DFT results

With PBEsol, we obtain for tetragonal Cs2AgInBr5Cl [I4mm] (remark: doubtful: the cell and its end members may not have kept one structure) a ΔE_mix vs. Fm-3m Cs2AgInCl6 and Fm-3m Cs2AgInBr6 of 2.674 meV atom⁻¹.
Calculations on a neutral As-on-Al antisite (next to 2 As and 2 Sb) in In2Al2AsSb3 [Pmm2] (32-atom cell, from the pure elements) with MACE-MPA-0 (machine-learned potential) yield an E_f of 1.2 eV.
Calculations on monoclinic In2AlGaP2As2 [C2] with r2SCAN+D3(BJ) (remark: doubtful: it includes the strain energy of another functional's geometry) yield a ΔE_mix vs. I212121 InGaPAs and I212121 InAlPAs of 1.101 meV atom⁻¹.
With PBEsol, we obtain for O substituting for P in rock-salt InP [Fm-3m] (1 in 16) (remark: doubtful) a density of states N(E) averaged over approximately EF ± 0.4 eV of 0.411 states/eV per atom.
Calculations on CrB-type NiB (001) (thickness t = 7.4 Å) with PBEsol yield an E_surf of 2.8 J/m^2.
With BLYP, we obtain for orthorhombic FeNiB2 [Amm2] a net magnetization of 0.2 μ_B/atom.
Calculations on cubic Cd4TeSe3 [P-43m] with PET-OMAD-S (machine-learned potential) yield a highest zone-center phonon frequency of the computed cell of 176.5 cm⁻¹ and a ΔE_mix vs. F-43m CdTe and F-43m CdSe of 10.82 meV atom⁻¹.
With HSE06+D3(BJ), we obtain for a two-dimensional crystal of trigonal AsI3 [P-31m] (1-layer) a conduction band minimum below the vacuum level of 3.8 eV.
Calculations on tetragonal MgHg2Te3 [I-4m2] with PBE+D3(BJ) (remark: doubtful: it includes the strain energy of another functional's geometry) yield a heat of formation of -0.3 eV per atom.
With PBE, we obtain for IrCo4 [C2/m] a lattice constant a of 8.478 Å, a b-axis lattice constant of 2.590 Å, a c-axis length of 6.243 Å, a ρ of 12.03 g/cm³, an average nearest-neighbor distance ⟨dNN⟩ of 2.490 Å and a conventional-cell β of 120.5 degrees.
Calculations on monoclinic Cd5STe4 [Cm] with PET-MAD-S 1.6 (machine-learned potential) yield an atomic volume of 33 A^3/atom.
With vdW-DF-cx, we obtain for monoclinic Ge2Sb2S5 [Cm] a theoretical energy band gap of 0.2 eV.
Calculations on cubic Bi3Sb [Fm-3m] with PBEsol yield an incompressibility of 62 GPa.
With WC, we obtain for orthorhombic In2Ga3Sb5 (100) [Imm2] (thickness t = 6.7 Å) a conduction band minimum below the vacuum level of 4.3 eV.
Calculations on hexagonal WN (10-10) [P6_3/mmc] (thickness t = 7.3 Å) with PBEsol yield an E_surf of 2.3 J/m^2.
With PBE, we obtain for monoclinic Cd4P6ICl [C2] an average high-frequency dielectric constant of 9.572 and a n∞ (orientational average) of 3.094.